First-principles data

Formula  Case  Method  Remark  Result
OH-terminated amorphous Ta2O5 (4.7 OH nm⁻²)  reaction Ru(tmm)(CO)3 → Ru(tmm)(CO)2* + CO (Ru(tmm)(CO)3 = tricarbonyl(trimethylenemethane)ruthenium) at a full inhibitor layer of bis(dimethylamino)dimethylsilane (bound by SiMe2(NMe2)2 + H* → SiC4H12N* + C2H7N; 3.1 per nm²), less one molecule per cell,, 1.27 nm² cell  HSE06-D3(BJ)//r2SCAN+rVV10  not checked against measurements; one patch of a glass that a learned potential made; other bonds change too; the slab has a lower form  transition-state level, with the zero of energy at the separated reactants 1.33 eV; ETS − EIS, with the adsorbed state as initial state (IS) 1.89 eV; transition-state destabilization by the inhibitor (positive if raised), inhibited minus uninhibited surface at their respective best sites 0.68 eV; reaction energy to the adsorbed products, relative to the separated reactants 1.02 eV; reaction energy from the separated reactants to the separated products 1.14 eV
OH-terminated amorphous HfO2 (6.7 OH nm⁻²)  reaction [C4H10O3P]* + Ru(tmm)(CO)3 → [C4H10O3P]Ru(tmm)(CO)2* + CO (Ru(tmm)(CO)3 = tricarbonyl(trimethylenemethane)ruthenium) at a full inhibitor layer of butylphosphonic acid (bound by BuPO3H2 + OH* → PC4H10O3* + H2O; 3.3 per nm²), less one molecule per cell,, 1.19 nm² cell  optB88-vdW//r2SCAN+rVV10  not checked against measurements; an unconfirmed saddle; one patch of a glass that a learned potential made  transition-state level, with the zero of energy at the separated reactants 0.74 eV; ETS − EIS, with the adsorbed state as initial state (IS) 1.74 eV
bare W(110)  reaction [C2H3O2]* + Mo(cht)(CO)3 → [C2H3O2]Mo(cht)(CO)2* + CO (Mo(cht)(CO)3 = tricarbonyl(cycloheptatriene)molybdenum) at a full inhibitor layer of acetic acid (bound by AcOH → C2H3O2* + ½ H2; 7.4 per nm²), 1.48 nm² cell  r2SCAN+rVV10  not checked against measurements; an unconfirmed saddle  transition-state level, with the zero of energy at the separated reactants 1.19 eV; ETS − EIS, with the adsorbed state as initial state (IS) 1.86 eV
clean ruthenium (0001) surface  reaction HfCp(NMe2)3 → C11H22HfN3* + H* (by C-H scission; HfCp(NMe2)3 = (cyclopentadienyl)tris(dimethylamido)hafnium) at a full inhibitor layer of ethanethiol (bound by EtSH → C2H5S* + ½ H2; 6.3 per nm²), 1.57 nm² cell  optB88-vdW//r2SCAN+rVV10  not checked against measurements; an unconfirmed saddle  transition-state level, with the zero of energy at the separated reactants 2.07 eV; ETS − EIS, with the adsorbed state as initial state (IS) 2.88 eV; transition-state destabilization by the inhibitor (positive if raised), inhibited minus uninhibited surface at their respective best sites 4.25 eV